Crystal	Space group	Case	Theory	Maximum long-time d-shell magnetic moment in the paramagnetic phase [μB]	Largest instantaneous d-electron local moment [μB]
Rb3RhH6	Fm-3m	at 3 GPa	PBEsol+DMFT	0.000	1.048